{"formula": "ordered Cd0.5Zn0.5S (11-20) surface", "sg": "R3m", "case": "thickness t = 5.9 Å", "xc": "HSE06", "CBM depth below vacuum [eV]": 3.41}
{"formula": "rock-salt CaS (001) surface", "case": "thickness t = 14.1 Å", "xc": "PW91", "CBM depth below vacuum [eV]": 2.43}
{"formula": "HfTiN2Cl2", "sg": "P21/m", "case": "2D sheet, layer count 1", "xc": "revPBE", "CBM depth below vacuum [eV]": 5.26}
{"formula": "CdPbSSe (11-20) surface", "sg": "R3m", "case": "thickness t = 6.1 Å", "xc": "vdW-DF-C09", "CBM depth below vacuum [eV]": 3.15}
{"formula": "BiSbSeTe2", "sg": "P2/m", "case": "2D sheet, layer count 1", "xc": "rev-vdW-DF2", "CBM depth below vacuum [eV]": 4.64}
{"formula": "wurtzite BP", "sg": "P63mc", "case": "(10-10) surface, 8.3 Å film", "xc": "HSEsol", "CBM depth below vacuum [eV]": 4.19}
{"formula": "BiSb3S3Te3", "sg": "Cm", "case": "2D sheet, layer count 1", "xc": "HSE06@PBE", "remark": "doubtful", "CBM depth below vacuum [eV]": 3.84}
{"formula": "calcium magnesium hydride CaMgH4", "sg": "P21/m", "case": "(100) slab, thickness t = 11.5 Å", "xc": "PBE+D4", "CBM depth below vacuum [eV]": 3.21}
{"formula": "B2Te5 (100) surface", "sg": "I4/m", "case": "thickness t = 8.0 Å", "xc": "PBE+D3(BJ)", "CBM depth below vacuum [eV]": 3.99}
{"formula": "MgSiN2", "case": "thin film exposing the (110) face, slab thickness of about 10 Å, surface indexed in the ordered cell", "xc": "HSE06@PBE", "CBM depth below vacuum [eV]": 2.30}
{"formula": "monoclinic ZrO2 (001) surface", "case": "thickness t = 5.3 Å", "xc": "PBE", "CBM depth below vacuum [eV]": 3.10, "expt.": "ZrO2 (phase not stated): electron affinity = 2.07 eV"}
{"formula": "ordered AlSb0.5P0.5 (11-20) surface", "sg": "R3m", "case": "thickness t = 6.2 Å", "xc": "r2SCAN", "CBM depth below vacuum [eV]": 5.21}